Computed values

crystal & system & method & remark & QTAIM charge on the reacting Zr atom at the transition state [e] & QTAIM charge on the reacting Ti atom at the transition state [e] \\
\hline
clean monoclinic ZrO$_2$($\bar{1}$11) & reaction Ti(OiPr)4 → Ti(OiPr)3* + OiPr* (dissociative adsorption), simulation cell of area 1.33 nm² & r²SCAN+rVV10 & the saddle covers only a later part of the step; charges from the smooth valence density & 2.70 & 2.26 \\